Computed values

formula	symmetry	case	theory	remark	change in relaxed cleavage energy per germanium atom (energy of segregation from the crystal to the cleaved surface, negative means embrittlement) [eV]	change in relaxed work of separation ΔW$_{sep}$/W$_{sep}$,0 relative to the pure crystal [%]
cubic Cu	Fm$\bar{3}$m	(111) cleavage through a layer of substitutional Ge on Cu sites, germanium sheet concentration 4.52/nm², equivalent to 1 in every 4 primitive planar cells, neutral supercell, split at an interlayer distance of 2.06 Å	r2SCAN	this method missed its lab check	-0.87	-20.1
hexagonal Co	P6$_{3}$/mmc	(0001) cleavage through a layer of substitutional Ge on Co sites, germanium sheet concentration 4.78/nm², equivalent to 1 in every 4 primitive planar cells, neutral supercell, split at an interlayer distance of 1.98 Å	r²SCAN on rescaled PBEsol geometries	the same calculation in PBEsol missed its lab check	-1.18	-20.3
cubic Rh	Fm$\bar{3}$m	(111) cleavage through a layer of substitutional Ge on Rh sites, germanium sheet concentration 4.0/nm², equivalent to 1 in every 4 primitive planar cells, neutral supercell, split at an interlayer distance of 2.19 Å	RPBE on rescaled r²SCAN geometries	the same calculation in r2SCAN missed its lab check	-0.74	-12.6